DFT results

compound & symmetry & system & functional & remark & result \\
\hline
FeCuSb$_2$Te$_2$ & Pmc2$_1$ & - & SOGGA & not the ground state & formation energy 0.20 eV/atom \\
Be$_2$CdZn$_2$Se$_5$ & R3m & neutral interstitial Se, 40-atom supercell, elemental reference states & OFR2 & doubtful: it includes the strain energy of another functional's geometry & formation energy 1.70 eV \\
Ti$_3$AsSe$_3$ & P6$_3$/m & (10-10) facet, 8.5 Å thick film & r²SCAN & - & density of states within about 0.2 eV of the Fermi level 0.465 states/eV per atom \\
Sr2Zn4AlGe3 & P-4m2 & neutral Ge vacancy (4-fold site), 30-atom cell & r²SCAN & - & density of states within about 0.4 eV of the Fermi level 0.238 states/eV per atom \\